Simulation summary

Task: estimate the r2SCAN meta-GGA result for aluminum-site indium in wurtzite aluminium nitride (in the q = 0 charge state).
Answer: mean Bader charge per atom for 4 N atoms lying 2.1 Å from the defect center -2.18 e, QTAIM charge of a single N atom 3.1 Å away from the defect centre -2.40 e, mean Bader charge per atom for 8 Al atoms lying 3.1 Å from the defect center 2.40 e, mean Bader charge per atom for 4 Al atoms lying 3.2 Å from the defect center 2.40 e and QTAIM charge of a single Al atom 5.0 Å away from the defect centre 2.40 e

Q: What does PBEsol ΔSCF on r²SCAN geometries give for Ta on Sn's site next to Zn on Sn's site in rutile SnO2 (space group P42/mnm) (charge -1, atom: O with 1 Ta at 1.88 Å, 1 Sn at 2.04 Å and 1 Zn at 2.30 Å, 1.9 Å from the defect) (remark: such values missed their lab check)?
A: The O 1s core-level shift relative to the perfect crystal is -0.51 eV.

Q: What does harmonic transition-state theory on RPBE//rev-vdW-DF2 give for the reaction CH3CH2CH2* → CH3CHCH2* + H* on Rh(211)?
A: The decadic logarithm of the forward rate coefficient in s⁻¹ at 200 °C is 11.6, the decadic logarithm of the forward rate coefficient in s⁻¹ at 300 °C is 11.8, the decadic logarithm of the forward rate coefficient in s⁻¹ at 400 °C is 11.9 and the 300 °C reverse rate constant per site at unit coverages, log10(k/s⁻¹) is 7.7.

Q: What does rev-vdW-DF2 give for solid Fe(C8H7F3NOS)2(OtBu) (C8H7F3NOS has SMILES Cc1nc(C=C([O-])C(F)(F)F)sc1C) (molecular solid, space group: P-1, formula units per primitive cell: 2)?
A: The average length of the Fe–O bonds is 1.911 Å, the average length of the Fe–N bonds is 2.199 Å, the closest intermolecular F···H contact is 2.26 Å, the closest intermolecular S···H contact is 2.82 Å, the closest intermolecular C···H contact is 2.73 Å and the closest intermolecular Fe···S contact is 4.01 Å.

Task: estimate the harmonic transition-state theory on r²SCAN+rVV10//rev-vdW-DF2 result for the reaction cyclo[CCH(O)CHCHCH]* → cyclo[CCCH(O)CHCH]* + H* on Ru(10-15) (remark: the same calculation in rev-vdW-DF2 missed its lab check on barriers).
Answer: decadic logarithm of the forward rate coefficient in s⁻¹ at 200 °C 9.0, decadic logarithm of the forward rate coefficient in s⁻¹ at 300 °C 9.8, decadic logarithm of the forward rate coefficient in s⁻¹ at 400 °C 10.4 and 300 °C reverse rate constant per site at unit coverages, log10(k/s⁻¹) 6.5

Task: estimate the transition-state theory on rev-vdW-DF2//r²SCAN+rVV10 result for MoF6 adsorbed on a full inhibitor layer of bis(dimethylamino)dimethylsilane (bound by SiMe2(NMe2)2 + H* → SiC4H12N* + C2H7N; 2.1 per nm²) on amorphous SiO2 with 4.1 OH per nm² (1.45 nm² cell, gas at 10 Pa) (remark: not checked against measurements; one patch of a glass that a learned potential made; the slab has a lower form; with estimated vibrations).
Answer: log10 of the equilibrium fractional coverage by the intact molecule at 400 °C, ignoring reactions -7.8

Task: estimate the r²SCAN on HSE06 geometries result for Pt on Ga's site in InGaZnO4 (space group P2/m) (Ga and Zn ordered in rows, charge +2, spin 1/2, about C1 symmetry, nucleus: Ga with 5 O at 1.85 to 2.17 Å, 3.45 Å from the atom with the most spin).
Answer: ⁶⁹Ga quadrupolar coupling constant CQ 20.1 MHz and N↑ − N↓ in the atom's Voronoi cell 0.010 electrons

Q: What does ωB97M-V//ωB97X-D3(BJ) give for S⁻ formation from gaseous OsS3 by electron-induced ion-pair dissociation, leaving OsS2⁺ (remark: not checked against measurements)?
A: The minimum energy thermochemically required for the reaction at 0 K is 11.26 eV.

Q: What does DFT (PBEsol) give for HfO2 in the centrosymmetric, antipolar orthorhombic Pbca structure (on a (111) polar-phase template at +3% epitaxial strain, each phase in its own minimum-energy orientation) (remark: not checked against measurements)?
A: The ΔE vs. polar Pca21 film is 0.6 meV per formula unit.

Task: estimate the PBE0-D3(BJ)//ωB97X-D3(BJ) result for gaseous ZnMe(NEt2) (name: (diethylamido)(methyl)zinc) (remark: not checked against measurements; the ion is at best metastable).
Answer: electron affinity E(optimized neutral) − E(optimized anion) -0.38 eV and anion vertical electron detachment energy (VEDE) 0.65 eV

Q: What does DFT (PBEsol) give for Cu (space group Fm-3m) (in shear on (001) along [110], other stresses relaxed) (remark: the same calculation in r2SCAN missed its lab check; in r2SCAN an instability sets in before the peak)?
A: The theoretical shear strength at the first true-stress peak is 10.6 GPa.

Q: What does harmonic transition-state theory on optB88-vdW//rev-vdW-DF2 give for the reaction NO* → N* + O* on Si-terminated ZrSi2(021) (axes c < a < b) (remark: the same calculation in rev-vdW-DF2 missed its lab check on barriers; no saddle was found on the path)?
A: The 300 °C reverse rate constant per site at unit coverages, log10(k/s⁻¹) is -17.3.

Task: estimate the one-shot HSE06 on r²SCAN+rVV10 orbitals and geometries result for a free-standing (011) slab of polar orthorhombic (Pca21) Hf0.5Zr0.5O2 with 7 cation layers (P ∥ c, alternating Hf/Zr planes, unpassivated) (remark: not checked against measurements; it may have no barrier to the lower form; only metastable; the k-mesh can miss a band edge).
Answer: electron affinity (EA) based on the bulk conduction band edge, on the face with positive polarisation charge 0.42 eV and depth of the bulk conduction band minimum below the vacuum level of the negative polar face 2.25 eV

Q: What does rev-vdW-DF2 give for CNH(a) → CN(a) + H(a) on CoSi(100)-Co/Si?
A: The length of the breaking N-H bond in the transition state is 1.48 Å, the magnitude of the imaginary frequency at the transition state in the rigid-slab approximation is 1054 cm^-1, the q_ads(TS), net Bader charge is -0.51 e and the zero-point energy correction to the forward activation energy is -0.16 eV.

Task: estimate the ωB97M-V without VV10//ωB97X-D3(BJ) result for gaseous SnCl3(OMe) (name: trichloro(methoxo)tin) (remark: not checked against measurements).
Answer: mean static electronic polarisability 14.1 Å^3

Task: estimate the ωB97M-V/SMD//B3LYP-D4 with no outer waters result for the aqueous species Ga(C7H6N2)(H2O)5³⁺ (octahedral, singlet, ligand bound by 1 ring N, protonated at ring N; ligand, in any protonation state: benzimidazole).
Answer: IAO partial charge of Ga 1.38 e, intrinsic atomic orbital charge on the benzimidazole ligand 0.38 e, IAO charge per coordinated H2O (avg.) 0.25 e and IAO charge on the most positive H 0.456 e

Q: What does r²SCAN + dilute-defect thermodynamics give for interstitial aluminum in tetragonal niobium trialuminide (space group I4/mmm) (TiAl3 prototype, Pearson symbol tI8) (remark: not checked against measurements; a host atom left its site as it relaxed; may not be converged with the cell's size)?
A: The effective defect formation energy in the stoichiometric compound at low temperature is 3.55 eV.

Q: What does BEEF-vdW on rev-vdW-DF2 geometries give for an ordered monolayer of the sulfonic acid C10H5F17O3S (R-SO3H → RSO3* + H*, R = 1H,1H,2H,2H-perfluorodecyl, H* on a surface anion) on (001) face of bare monoclinic WO3 (1.84 molecules/nm², 1 per cell) (remark: this kind of calculation missed its lab check; such changes were mostly too negative; protons moved, so the layer isn't quite the equation's product)?
A: The surface-dipole contribution to the work function change on coating (vacuum-level step, no band bending) is -0.66 eV.

Task: estimate the rev-vdW-DF2 result for the elementary step W(CO)* → W* + CO* on the Si-terminated (112) surface of the tetragonal polymorph of WSi2 (remark: this method missed its lab check; the top lies below the separated reactants or products).
Answer: ETS − EIS, with the adsorbed reactant as initial state 1.24 eV

Task: estimate the transition-state theory on optB88-vdW//r²SCAN+rVV10 result for (tert-butyl)phosphine adsorbed on Si(100)-(2×1):H with one H per dimer atom (1.18 nm² slab cell, gas phase at 10 Pa) (remark: not checked against measurements).
Answer: log10 of the equilibrium fractional coverage by the intact molecule at 250 °C, ignoring reactions -8.6

Task: estimate the r²SCAN+rVV10 result for BuSH adsorbed on bare CoSi2(111), ending in a Si-Co-Si trilayer (adsorbed without dissociation, 0.91/nm²) (remark: not checked against measurements).
Answer: adsorption energy (negative if bound) -1.29 eV

Task: estimate the LAK on r²SCAN geometries result for an O atom (bonded to 3 In and 1 Ga at 1.85 to 2.44 Å) in amorphous In-Ga-Zn-O (In:Ga:Zn = 2:2:1) (pristine, quenched model 7) (remark: such values missed their lab check; a learned potential made the glass).
Answer: ¹⁷O C_Q 2.33 MHz

Task: estimate the PBE0-D3(BJ) result for the gas-phase reaction SiMe4 + H2S → SiMe3(SH) + CH4.
Answer: imaginary frequency of the transition state (absolute value) 613 cm^-1, S-H distance of the breaking bond at the TS 1.872 Å, Si-C distance of the breaking bond at the TS 2.225 Å, transition-state C-H bond length (bond being formed) 1.253 Å and transition-state Si-S bond length (bond being formed) 2.729 Å

Q: What does transition-state theory on HSE06-D3(BJ)//r²SCAN+rVV10 with a ωB97M-V cluster correction give for the reaction H2O(g) → OH* + H* (dissociative adsorption) at two bonded surface atoms (bare Ge and bare Ge) on otherwise hydrogen-terminated Ge(110) surface (1.36 nm² surface cell) (remark: r2SCAN+rVV10 missed its lab check on barriers)?
A: The decadic logarithm of the rate per available site in 1/s, from the gas phase over the barrier, at 1 Torr and 300 °C is -2.6, the decadic logarithm of the rate per available site in 1/s, from the gas phase over the barrier, at 1 Torr and 400 °C is -1.9, the decadic logarithm of the rate per available site in 1/s, from the gas phase over the barrier, at 1 Torr and 500 °C is -1.4, the common logarithm of the rate constant in s⁻¹ for the adsorbed reactant to cross the barrier at 300 °C is 2.1, the common logarithm of the rate constant in s⁻¹ for the adsorbed reactant to cross the barrier at 400 °C is 3.6 and the common logarithm of the rate constant in s⁻¹ for the adsorbed reactant to cross the barrier at 500 °C is 4.8.

Task: estimate the ωB97X-D3(BJ) result for gaseous IrH(CO)2 (name: dicarbonylhydridoiridium).
Answer: R_Ir–H 1.535 Å, distance from central Ir to ligand C 1.905 Å, C–Ir–C angle 154 deg and bond angle ∠(C–Ir–H) 85 deg

Task: estimate the ωB97M-V//ωB97X-D3(BJ) result for the gas-phase ion-pair formation e⁻ + ZrMe2 → ZrMe⁺ + CH3⁻ + e⁻ (remark: not checked against measurements; a ground state's spin is unsure).
Answer: minimum energy thermochemically required for the reaction at 0 K 9.07 eV

Q: What does PBE0-D3(BJ)//ωB97X-D3(BJ) give for the gas-phase dissociative electron attachment e⁻ + HfH(NMe2)3 → Hf(NMe2)3 + H⁻ (remark: not checked against measurements)?
A: The minimum energy thermochemically required for the reaction at 0 K is 2.82 eV.

Task: estimate the r²SCAN+rVV10 result for monolayer SnSe2 on a polar monolayer of CuInP2Se6 (√3×√3 on 1×1 cells, rotated by 30°, the polar layer strained to fit, as the polar layer's dipole switches from away from SnSe2 to toward it) (remark: not checked against measurements).
Answer: energy difference per unit area (final minus initial) -1.20 meV/Å^2, variation of the out-of-plane electrostatic potential step Δφ (upper vacuum minus lower vacuum) 0.679 V, change in conduction band alignment (CBM of SnSe2 referenced to the polar layer's CBM) -0.264 eV and change in the site-averaged electrostatic potential difference (SnSe2 minus polar layer) 0.318 V

Q: What does HSE06 ΔSCF on r²SCAN geometries give for interstitial carbon in 4H-carborundum (4H polytype, charge -2, on the C site with 4 Si at 1.89 Å, atom: C with 1 C at 1.47 Å and 4 Si at 1.70 to 2.24 Å, part of the defect) (remark: such values missed their lab check)?
A: The C 1s binding energy minus its site-averaged value in the defect-free lattice is -2.71 eV.

Task: estimate the ωB97M-V/SMD//B3LYP-D4 result for the fifth transition state in the aqueous cleavage of the Si-O bond of Si(OH)F2-OSiH3 (a cluster model of SiO2) by HF2⁻ with NH4⁺ (3 further explicit waters, etchant at 1 mol/L, its parts already together, associative path; at this point: Si-O breaks).
Answer: Wiberg bond index (WBI) for the Si-O bond to the departing group 0.08, IAO partial charge of the central Si 2.03 e and leaving-oxygen IAO charge -0.90 e

Task: estimate the r²SCAN + dilute-defect thermodynamics with r²SCAN vibrations result for interstitial aluminum in orthorhombic NiAl3 (space group Pnma) (non-split, open-site interstitial, lowest E_f of those found) (remark: not checked against measurements).
Answer: log10 of the equilibrium defect site fraction (per lattice site) at 400 °C, on-stoichiometry -16.8, lg cd at thermal equilibrium, 400 °C, +0.2 at.% Al off stoichiometry, cd per lattice site -15.1 and lg cd at thermal equilibrium, 400 °C, +0.2 at.% Ni off stoichiometry, cd per lattice site -18.1

Task: estimate the optB88-vdW//rev-vdW-DF2 result for *CH3CH2CHC → *CH3CHCHC + *H on NbSi2(10-12) (Si-terminated) (remark: the same calculation in rev-vdW-DF2 missed its lab check).
Answer: ETS − EIS, with the adsorbed reactant as initial state 1.06 eV